Calculated properties

r²SCAN gives an In atom (bonded to 5 O; 3.24 Å from the defect) at an O vacancy (charge +2; the missing O was bonded to 2 Ga and 1 Zn; nearest metals Ga at 2.1 Å, Zn at 2.2 Å, Ga at 2.6 Å, Zn at 3.0 Å and In at 3.2 Å) in amorphous InGaZnO4 (remark: not checked against measurements; a learned potential made the glass; without the cell's charged background, about 0.2 eV higher per unit of positive charge; with the core hole its sign may differ) an In 1s XPS binding energy shift (initial-state approximation) referenced to the mean of all In sites in the defect-free film of 0.28 eV and an initial-state In 1s core-level binding energy shift relative to the same atom in the defect-free structure of 0.12 eV.